Calculated properties

TiSi2 (#70), C54 phase, lattice parameters b < a < c, loaded normal to the (010) planes, cell laterally clamped by RPBE (remark: not checked against measurements; in r2SCAN an instability sets in before the peak) → theoretical strength in uniaxial strain, taken at the first true-stress peak 26.3 GPa, engineering strain corresponding to the ideal tensile strength 21 %
amorphous InZnO_x (In/Zn = 5/1), In atom (neighbours O at 2.03, 2.04, 2.04 and 2.08 Å; H at 2.20 Å; nearest metal Zn at 3.08 Å; 2.2 Å from the defect) at interstitial H (charge 0; as H on metal; nearest metals Zn at 1.8 Å, In at 2.2 Å, In at 2.8 Å, In at 3.0 Å and Zn at 3.1 Å) by LAK on r2SCAN geometries (remark: a learned potential made the glass; the structure isn't a minimum in HSE06; the isotropic part lacks core polarization; this form is never the stable one in HSE06) → ¹¹⁵In isotropic hyperfine coupling constant -210 MHz, weakest principal hyperfine coupling to the indium-115 nucleus -202 MHz, ¹¹⁵In hyperfine coupling tensor principal component (intermediate in magnitude) -209 MHz, ¹¹⁵In hyperfine interaction along the principal axis of strongest coupling -218 MHz